{"compound": "Langmuir–Hinshelwood step MoO2Br2* + BH2* → MoO2Br* + BH2Br* on Mo(110)", "method": "rev-vdW-DF2", "Mo-Br separation at the saddle point for the dissociating bond [Å]": 3.62, "r(Br···B) of the newly forming bond in the transition structure [Å]": 2.26, "ν‡ (magnitude of the imaginary frequency, fixed slab) [cm⁻¹]": 68, "net QTAIM charge on the adsorbate in the transition state [e]": -2.92, "change in forward activation energy on including zero-point energy [eV]": 0.00}